DFT results

DFT-PBEsol run on wurtzite gallium mononitride, +1.6% biaxial strain in the (11-20) plane, other dimensions held (remark: doubtful) finished: mean in-plane stress, positive in tension = 6.641 GPa
MEAM (force field) run on Li (elemental lithium) (space group Im-3m), -1.5% biaxial strain in the (111) plane finished: mean in-plane stress, positive in tension = -0.134 GPa
PBE+D3(BJ) run on B2 MgAg (space group Pm-3m), +3% biaxial strain in the (001) plane (remark: doubtful: the k-mesh, or the interpolation on it, may be too coarse) finished: mean in-plane stress, positive in tension = 2.881 GPa
RPBE run on rhombohedral potassium metaniobate (space group R3m), -1.5% biaxial strain in the (0001) plane finished: mean in-plane stress, positive in tension = -3.358 GPa
DFT (r2SCAN) run on B1 lithium chloride, +3% biaxial strain in the (110) plane finished: mean in-plane stress, positive in tension = 2.267 GPa
DFT (LDA) run on delafossite copper(I) gallium oxide, -1% biaxial strain in the (0001) plane (remark: doubtful) finished: mean in-plane stress, positive in tension = -3.235 GPa
DFT-PBEsol run on HP3-silicon(IV) sulfide, -4.5% biaxial strain in the (001) plane, other dimensions held finished: mean in-plane stress, positive in tension = -2.917 GPa
DFT-PBEsol run on zinc-blende ZnS (space group F-43m), +2.4% biaxial strain in the (001) plane (remark: doubtful) finished: mean in-plane stress, positive in tension = 1.851 GPa
DFT-PBEsol run on GaBPSb (space group P3m1), +4.5% biaxial strain in the (0001) plane, other dimensions held (remark: doubtful) finished: mean in-plane stress, positive in tension = 8.616 GPa